Computed values

Q: What does r2SCAN on HSE06 geometries give for the Sc$_{Hf}$–Ti$_{Hf}$ center in baddeleyite-type HfO$_2$ (charge 0, spin 1/2, about C1 symmetry, nucleus: Sc with 7 O at 2.12 to 2.32 Å, part of the defect, 2.19 Å from the atom with the most spin) (remark: a lower, rearranged state exists)?
A: The integrated spin magnetization in the atom's Voronoi volume is -0.010 electrons.